First-principles data

DFT-r2SCAN run on TaCoIrPt (space group Pmmm), 193Ir Mössbauer spectrum finished: Ir Mössbauer isomer shift with respect to iridium metal = 0.65 mm/s
DFT-r2SCAN run on Ti4WIr (space group P-3m1), 193Ir Mössbauer spectrum finished: Ir Mössbauer isomer shift with respect to iridium metal = 1.75 mm/s
DFT-r2SCAN run on La8CoRhIr2 (space group P2/m), 193Ir Mössbauer spectrum finished: Ir Mössbauer isomer shift with respect to iridium metal = 3.74 mm/s
DFT-r2SCAN run on CaNiIrSi2 (space group I-4m2), 193Ir Mössbauer spectrum finished: Ir Mössbauer isomer shift with respect to iridium metal = 0.53 mm/s
DFT-r2SCAN run on La6Rh2IrN (space group R3), 193Ir Mössbauer spectrum finished: Ir Mössbauer isomer shift with respect to iridium metal = 3.58 mm/s
DFT-r2SCAN run on Hf3CoIrCuAl3 (space group P-6), 193Ir Mössbauer spectrum finished: Ir Mössbauer isomer shift with respect to iridium metal = 1.46 mm/s
DFT-r2SCAN run on Mg8Ir (space group I4/mmm), 193Ir Mössbauer spectrum finished: Ir Mössbauer isomer shift with respect to iridium metal = 0.18 mm/s
DFT-r2SCAN run on LaIr2Zn2B (space group P4/mmm), 193Ir Mössbauer spectrum finished: Ir Mössbauer isomer shift with respect to iridium metal = -0.21 mm/s
DFT-r2SCAN run on NaIrAs (space group P4/nmm), 193Ir Mössbauer spectrum finished: Ir Mössbauer isomer shift with respect to iridium metal = -0.92 mm/s
DFT-r2SCAN run on CaNiIrP2 (space group I-4m2), 193Ir Mössbauer spectrum finished: Ir Mössbauer isomer shift with respect to iridium metal = -0.44 mm/s
DFT-r2SCAN run on Ir (space group R-3m), 193Ir Mössbauer spectrum finished: Ir Mössbauer isomer shift with respect to iridium metal = 0.50 mm/s
DFT-r2SCAN run on La3IrAg2 (space group Cmmm), 193Ir Mössbauer spectrum finished: Ir Mössbauer isomer shift with respect to iridium metal = 2.25 mm/s
DFT-r2SCAN run on TaIr3 (space group P6_3/mmc), 193Ir Mössbauer spectrum finished: Ir Mössbauer isomer shift with respect to iridium metal = 0.52 mm/s
DFT-r2SCAN run on Mg6IrZn (space group I4/mmm), 193Ir Mössbauer spectrum finished: Ir Mössbauer isomer shift with respect to iridium metal = 0.35 mm/s
DFT-r2SCAN run on TiNiIrZn (space group I-4m2), 193Ir Mössbauer spectrum finished: Ir Mössbauer isomer shift with respect to iridium metal = 0.94 mm/s
DFT-r2SCAN run on Y2IrPd (space group P4/mmm), 193Ir Mössbauer spectrum finished: Ir Mössbauer isomer shift with respect to iridium metal = 1.68 mm/s